Calculated properties

formula	case	functional	remark	d(Al–Cl) [Å]	minimum Al–O bond distance to the substrate [Å]	longest Al–O bond length to the surface [Å]	height above the topmost non-hydrogen atom of the adsorbate-free surface [Å]
hydroxylated (0001) surface of hexagonal La₂O₃ with 10.0 OH groups per nm²	Al atom (in AlCl; bonded to Cl, and to 3 O of the surface) of the adsorbed product of the step O-H* + O-AlMeCl* → (O)2AlCl* + CH4 (earlier: AlMe2Cl monomer binds at O-H and loses Me as CH4), coverage 0.83 per nm²	r2SCAN+rVV10	one of several forms of this termination; the surface is metastable, as it has a lower form; the product may have lower forms	2.15	1.74	1.84	0.6